Calculated properties

formula; symmetry; case; theory; atomic volume [Å3/atom]
KSc2BiO6; R3; at 8 GPa; WC; 12.8
Ag2HfCl6; P-31m; -; HSE06+D3; 26.3